DFT results

Within HISS, a tetragonal Ge2MnSc2(100) slab in P4/mbm, #127 (9.8 Å film) (remark: not the ground state; doubtful: it includes the strain energy of another functional's geometry) is found to have a γ_surf of 1.55 J m⁻².
Within DFT (r2SCAN), a tetragonal Hf4RuZn3(110) slab in P4/mmm, #123 (9.2 Å film) is found to have a γ_surf of 1.94 J m⁻².
Within optB88-vdW, Pt substituting for Hg in cinnabar-type HgSe in P3221 (1 in 12) (remark: doubtful: it includes the strain energy of another functional's geometry) is found to have an energy of substitution of 0.67 eV.
Within DFT-PBEsol, a monoclinic BiGdO4(001) slab in P21/c, #14 (11.6 Å film) is found to have an ionization potential (IP) of 5.86 eV.
a rhombohedral CoPd(0001) slab in R-3m, #166 (8.4 Å film) was studied in DFT (LDA), where its DOS within ~0.2 eV of E_F equals 1.108 states/eV per atom, its spin polarization ratio near the Fermi energy equals -59.23 % and its highest spin moment of any atom equals 1.808 μ_B.
an orthorhombic BiFeO3(100) slab (11.1 Å film) was studied in r2SCAN+rVV10 (remark: not the ground state), where its magnetization M equals 1.00 μ_B/atom.
Within BEEF-vdW, a Ba_La center (next to 4 Ag and 8 Si) in orthorhombic AgLa2Si3 in Fmmm, #69 (1 in 8) (remark: doubtful: it includes the strain energy of another functional's geometry) is found to have an energy of substitution of 0.99 eV.
Within DFT (LDA), a neutral H interstitial in CuTe2Se2 in P-1 (30-atom cell) is found to have a DOS within ~0.4 eV of E_F of 0.367 states/eV per atom.
orthorhombic MoTiZn2Zr2 in Cmmm, #65 was studied in r2SCAN+SOC, where its enthalpy of formation equals -0.23 eV/atom.
Within HISS, orthorhombic InN2Sc in Pmc21, #26 is found to have a theoretical width of the largest electronic gap close to E_F of 3.405 eV and a theoretical energy gap between occupied and unoccupied states of 3.405 eV.
Within r2SCAN+rVV10, rhombohedral S2SrTl2 in R-3m, #166 is found to have an atomic volume of 29.0 Å^3/atom.
Within PET-MAD-S 1.6 (machine-learned potential), a tetragonal Pt2Ta(001) slab in I4/mmm, #139 (4.2 Å film) is found to have a γ_surf of 2.35 J m⁻².